Calculated properties

the gas-phase ion-pair formation e⁻ + Ru(acac)2(cod) → Ru(acac)2⁻ + cod⁺ + e⁻, acac: acetylacetonato, cod: 1,5-cyclooctadiene
functional: ωB97M-V//ωB97X-D3(BJ)
remark: not checked against measurements
thermodynamic threshold (T = 0 K): 9.82 eV

cubic La₂O₃, Wᵢ, chemical potentials referenced to the elemental phases
functional: rev-vdW-DF2 with HSE06 band edges
remark: a lower state may be missing; not checked against measurements
midgap formation energy: 3.27 eV
equilibrium charge state for a mid-gap Fermi level: 3 e

Cl on O's site in amorphous InGaZnO4, mean over sites
functional: DD-PBE0
remark: a learned potential made the glass; not checked against measurements; some of the neutral vacancies are shallow in r2SCAN, and may ionise in a larger cell
Fermi level, counted upwards from the conduction band minimum, at which the ion takes two electrons and parts into a neutral O vacancy and a distant ion (charge +1): 0.04 eV

amorphous indium gallium zinc oxide with an atomic ratio of In:Ga:Zn = 1:2:1, Ga atom (bonded to 4 O at 1.82 to 1.88 Å), melt-quench model no. 6, without defects
functional: DFT-r2SCAN
remark: such values missed their lab check; a learned potential made the glass
⁷¹Ga QCC (C_Q): 14.1 MHz
ηQ: 0.83

Sc–N bond cleavage in Sc(OH)F(H₂O)-NHSc(OH)₂(H₂O) (a cluster model of ScN) by HCl in aqueous solution, 3 extra explicit H2O, [preassociated etchant] = 1 M, via initial coordination of the entering group to the metal
functional: LC-ωPBE-D3(BJ)/SMD//B3LYP-D4
remark: this method missed its lab check; includes the metal's uptake of water; the metal may hold too few waters; forms with a further bridge, which can be much lower, were left out
Gibbs free energy of the reactant complex relative to the separated reactants at 25 °C: -122.1 kJ mol⁻¹
ΔG_TS1 relative to the sum of the isolated reactants (Sc–Cl bond making, T = 25 °C): -86.7 kJ mol⁻¹
G_rel of the intermediate after coordination of a new non-water ligand to the metal and before bond cleavage (25 °C, reference: separated reactants): -128.6 kJ mol⁻¹
relative Gibbs energy of TS2 (Sc-N cleavage and H transfer, 25 °C, separated reactants = 0): -77.0 kJ mol⁻¹
G(product complex) − G(separated reactants) at 25 °C: -183.3 kJ mol⁻¹

β-Si₃N₄, Hᵢ–O_N center, N site, CN = 3 (Si), d_avg = 1.73 Å, M = 1 μB (q = -1), 0 μB (q = -2), metastable at q = -2
functional: DFT-r2SCAN
remark: one charge is never the lowest (negative U); the pair isn't bound at some charges
total mass-weighted distortion ΔQ (-1/-2): 2.66 amu^½ Å
maximum atomic displacement between charge states -1 and -2: 0.28 Å

W [Im-3m, No. 229], ordered alloy with Sc substituting for 1 of 16 W atoms, charge-neutral W₁₅Sc cell with Pm-3m symmetry, uniaxial tensile loading along [100], all other stress components relaxed to zero
functional: DFT-PBEsol
σ_true at 15% tensile strain: 29.5 GPa
σ_true at 17.5% tensile strain: 28.8 GPa

conversion of surface-bound cyclo[C(CH₂)CHCHCHCH] to cyclo[C(CH)CHCHCHCH] by O adatoms, with OH* as co-product, on Ir(100)
functional: RPBE//rev-vdW-DF2
remark: not checked against measurements
reaction energy for separately adsorbed reactants and products: 0.17 eV

wurtzite GaN doped with 33.3% Nd on the cation sites, zero pressure, one Ga₃₂Nd₁₆N₄₈ SQS, single-domain state
functional: DFT-HSE06
remark: the same calculation in r2SCAN+rVV10 missed its lab check
piezoelectric coefficient d33: 11.9 pm/V
piezoelectric coefficient d31: -6.4 pm/V
piezoelectric coefficient d15: -8.6 pm/V
effective piezoelectric coefficient d33,f of a clamped film along c: 5.74 pm/V

aqueous hydrolysis of the germanium model compound Ge(GeH₃)(OH)F-GeH₃ at the Ge-Ge bond, 3 additional explicit water molecules, pure water, associative mechanism
functional: PBE0-D3(BJ)/SMD//B3LYP-D4
remark: this method missed its lab check
Gibbs free energy of the reactant complex relative to the separated reactants at 25 °C: 11.2 kJ mol⁻¹
ΔG of the first intermediate (adduct) vs. separated reactants at 25 °C: 68.3 kJ mol⁻¹
ΔG‡ of TS2 (Ge–Ge scission, 25 °C) measured from the separated reactants: 133.1 kJ mol⁻¹
free energy of intermediate 2, with the bond cleaved and a new group on the centre, relative to the isolated reactants at 25 °C: 127.5 kJ mol⁻¹
G(product complex) − G(separated reactants) at 25 °C: 20.0 kJ mol⁻¹

AlN, O_N–Ca_Al center, charge 0, atom: Al with 3 N at 1.85 to 1.89 Å and 1 O at 1.88 Å, 1.9 Å from the defect
functional: r2SCAN ΔSCF
remark: such values missed their lab check, which had only other elements
Al 2p core-level shift (CLS) referenced to the ideal bulk crystal: 0.66 eV
Al 2p BE shift due to initial-state effects, relative to the perfect lattice: 0.58 eV
ΔEB(Al 2p) due to final-state effects (vs. the pristine host): 0.08 eV

SiH₂I₂* → SiHI₂* + H* on Mo₃Si(110), Si-terminated, 3.0 CO nm⁻² precoverage, slab cell with a surface area of 1.35 nm²
functional: rev-vdW-DF2
remark: not checked against measurements; it may split as it lands
reaction energy for separately adsorbed reactants and products: -0.32 eV

Al(CH3)3I adsorbed on Al/Cu-terminated θ-CuAl2(101)
functional: rev-vdW-DF2
q_ads (Bader): -0.67 e
ΔWF on adsorption, 1.41 nm² per adsorbate: 0.04 eV
highest adsorbate normal-mode frequency (harmonic approximation): 3020 1/cm

Si, Zn_Si–Ge_Si center, N↑ − N↓ equivalent to 2 μB at q = 0 and 1 μB at q = -1
functional: DFT-HSE06
remark: the spin is unsure; from an extrapolated curve; such barriers missed their lab check, and real ones can be far lower
classical electron capture barrier at charge 0 from the configuration coordinate diagram: 1.15 eV
activation barrier for capture of an electron at charge 0, Marcus model: 1.03 eV
classical activation energy for hole capture at charge -1, from the CC diagram: 0.10 eV
activation barrier for capture of a hole at charge -1, Marcus model: 0.07 eV

gas-phase oxidative addition of H₂S at Rh(C₂H₄)(acac) to form RhH(C₂H₄)(acac)(SH), acac: acetylacetonate
functional: r2SCAN-D4//ωB97X-D3(BJ)
remark: the same calculation in ωB97M-V missed its lab check on transition metals' reaction enthalpies
molar reaction enthalpy ΔrH at T = 298 K: -137.5 kJ mol⁻¹

cuprite Cu₂O, Cl_O, spin magnetic moments of 1 and 0 μB in charge states 0 and -1, respectively, metastable in charge state 0
functional: DFT-r2SCAN
remark: it has rearranged away from the named sites; one charge is never the lowest (negative U); such barriers missed their lab check, and real ones can be far lower
classical electron capture barrier at charge 0 from the configuration coordinate diagram: 0.60 eV
activation barrier for capture of an electron at charge 0, Marcus model: 0.40 eV
activation barrier for capture of a hole at charge -1, Marcus model: 0.13 eV

monoclinic ZrO₂ [P2₁/c, No. 14], Ta_Zr–Ga_Zr center, charge -1, spin 1/2, about C1 symmetry, nucleus: Zr with 7 O at 2.06 to 2.33 Å, 3.27 Å from the atom with the most spin
functional: PBEsol on HSE06 geometries
remark: hardly checked against measurements for such a metal; the isotropic part lacks core polarization
⁹¹Zr dipolar hyperfine term T (A∥ = a_iso + 2T): 2.99 MHz

isolated Ta adatom at the B-type step (triangular microfacet) on Hf(0001)
functional: r2SCAN+rVV10
remark: this method missed its lab check on metal adatoms; the adatom is metastable, as it's lower once it enters or rearranges the surface; the slab's magnetism may be an artefact
adsorption energy at the step foot, relative to the free atom (negative = bound): -7.035 eV

amorphous Si2N2O with 1.7 NH2, 3.4 OH and 3.4 NH per nm², etch step (*O)SiF3 + HF(g) + HF(g) → *OH + HF(g) + SiF4(g) (HF breaking the last Si-O back bond, with a second HF as the proton's relay; once the site has reacted with 2 HF; the site also has a dative bond to *NH2), at the Si that starts bonded to F at 1.64, F at 1.64, F at 1.67, N at 1.75 and O at 1.77 Å, whose 1.77 Å bond breaks, 1.18 nm² cell
functional: transition-state theory on RPBE//r2SCAN+rVV10
remark: r2SCAN+rVV10 missed its lab check on barriers; a higher saddle may lie on the way; a proton is already shared or passed in the adsorbed state; its edge-sharing tetrahedra may be unusually reactive; one patch of a glass that a learned potential made; one site of one small amorphous model; other bonds change too; the reference surface relaxed to a lower form; the relay never takes the proton; the surface is metastable, as it has a lower form
log base 10 of the per-second reaction rate constant of the adsorbed species at 25 °C: -19.8
log base 10 of the per-second reaction rate constant of the adsorbed species at 250 °C: -5.7
log base 10 of the per-second reaction rate constant of the adsorbed species at 600 °C: 2.0

rutile GeO₂, interstitial argon diffusion, path: the lowest for long-range travel along one line, charge 0
functional: DFT-PBEsol
remark: not checked against measurements
minimum eigenvalue of ΔPij = Pij(saddle) − ⟨Pij(ground state)⟩, averaged over orientations, P being the elastic dipole tensor (positive for expansion): -4.4 eV
intermediate principal value of the saddle-point elastic dipole tensor relative to the orientation-averaged ground state (positive = expansive): 1.6 eV
largest principal value of the saddle-point elastic dipole tensor relative to the orientationally averaged ground-state dipole tensor (positive for lattice expansion): 10.7 eV

interstitial H near the interfaces of the ZrO₂/SiO₂ stack on Si(001), 0.7 Å into amorphous SiO₂ from interface 2 = first SiO₂/ZrO₂ boundary, +1 state bonded to 1 O, -1 state bonded to 1 Si
functional: DFT-r2SCAN
remark: one site in one model; shallow levels aren't counted; includes a wider rearrangement of the stack; its depth differs with its charge
equilibrium charge state at EF = E_VBM of Si: 1 e
stable charge q with the Fermi energy at the bottom of the Si conduction band: -1 e

tetragonal (P42/nmc) ZrO2 with Y on 12.5% of the cation sites and compensating vacancies on 3.12% of the O sites, clamped to the polar phase's (001) plane at 0% biaxial strain, in its own lowest orientation, one quasi-random Zr28Y4O62 cell
functional: DFT-r2SCAN
remark: not checked against measurements; the tetragonal cell is distorted, and is tetragonal only on average
pseudocubic short-axis length: 5.112 Å
second-longest pseudocubic lattice parameter: 5.129 Å
longest pseudocubic lattice constant: 5.298 Å

GaN, Ir_Ga, charge +1, spin 1/2, about Cs symmetry, nucleus: Ga with 4 N at 1.93 to 1.99 Å, 3.19 Å from the atom with the most spin, mean of 2 alike
functional: r2SCAN on HSE06 geometries
e²qQ/h for ⁶⁹Ga: 13.5 MHz
local spin population from Voronoi analysis: 0.000 electrons

alpha-quartz SiO₂, Naᵢ–Ga_Si center, q = 0
functional: DFT-r2SCAN
remark: such values missed their lab check
Si 2p XPS binding energy shift from the pristine host (initial-state approximation, one atom 4.1 Å away from the defect center): 0.42 eV
Si 2p XPS binding energy shift from the pristine host (initial-state approximation, one atom 4.2 Å away from the defect center): 0.43 eV

gaseous ZnMe2(PMe3), name: dimethyl(trimethylphosphine)zinc
functional: G0W0@ωB97X-D3(BJ)//ωB97X-D3(BJ)
remark: not checked against measurements
binding energy of the occupied level numbered 2 from the HOMO, degenerate sets counted once: 8.5 eV
binding energy of the occupied level numbered 3 from the HOMO, degenerate sets counted once: 11.2 eV
binding energy of the occupied level numbered 4 from the HOMO, degenerate sets counted once: 12.4 eV
binding energy of the occupied level numbered 5 from the HOMO, degenerate sets counted once: 12.5 eV
binding energy of the occupied level numbered 6 from the HOMO, degenerate sets counted once: 12.8 eV
binding energy of the occupied level numbered 7 from the HOMO, degenerate sets counted once: 14.2 eV

vacancy on the Ga site near the interface of SiO₂ and GaN (1-100), 6.3-Å depth into GaN relative to interface 1, bonded to 4 N atoms
functional: DFT-r2SCAN
remark: one site in one model; a metastable level in HSE06; the defect moves or rebonds away from this site; the same calculation in HSE06 missed its lab check
(+3/+2) charge transition level above the VBM of GaN: 0.38 eV

anatase TiO₂, Co_Ti, charge +1, spin 1, about Cs symmetry, nucleus: Co with 6 O at 1.77 to 1.94 Å, part of the defect and with the most spin
functional: r2SCAN on HSE06 geometries
remark: a lower, rearranged state exists
local spin population from Voronoi analysis: 0.996 electrons

Rh(cyclo[CCH₂CH₂CHCHCH₂CH₂CH])(C5H5) at Rh(100)
functional: r2SCAN+rVV10//rev-vdW-DF2
remark: the same calculation in rev-vdW-DF2 missed its lab check; an adsorbate's ring lies on the surface, and has nearly left its metal
formation energy (reference species: Rh(s), CH₄(g), H₂(g)): 11.45 eV

zircon-type ZrSiO₄, Y_Zr–La_Zr center, energetically preferred configuration in each charge state
functional: DFT-HSE06
remark: the supercell may bias an open shell's anisotropy; not checked against measurements
lowest eigenvalue of the elastic dipole tensor in charge state +1, with the Fermi level at the VBM (positive for lattice expansion): 32.8 eV
elastic dipole tensor, middle principal component, q = +1, EF at VBM, positive if the defect expands the lattice: 38.1 eV
P1 in the +1 charge state for EF = Ev (elastic dipole principal values ordered P1 ≥ P2 ≥ P3, positive for dilatation of the crystal): 45.5 eV

amorphous ZrO₂ sandwiched between TiN(001) electrodes with 5.2 additional O atoms/nm², Ti atom (bonded to 3 O at 1.90 to 2.24 Å and 4 N at 2.01 to 2.64 Å; bonded to the added O; 0.5 Å outside the electrode's outer plane) at O on N's site (in the electrode's outer plane) in a stack
functional: r2SCAN ΔSCF
remark: atoms' shifts narrowly missed their lab check; one small model of the interface
Ti 2p binding energy shift with respect to the same atom without the defect: 0.08 eV

hexagonal BN, N_B–C_B center, at the measured lattice, charge 0, spin 1/2, about C1 symmetry, nucleus: B with 3 N at 1.45 to 1.47 Å, 2.49 Å from the atom with the most spin
functional: DFT-HSE06
remark: in a test radical the isotropic part was over 25% off the all-electron value
a_iso(¹¹B): 12.2 MHz
A_dip(¹¹B) (A∥ = A_iso + 2A_dip): 2.31 MHz

surface reaction SiCl₃CH₃_ads → CH₃_ads + SiCl₃_ads on Mo₅Si₃(110), Si termination
functional: optB88-vdW//rev-vdW-DF2
remark: the same calculation in rev-vdW-DF2 missed its lab check; a lower path, on which other bonds change too, may exist; only an estimate, as no saddle converged
transition-state energy relative to the adsorbed reactant: 1.36 eV
transition-state level on the energy profile, with the gas-phase reactant as zero: 0.83 eV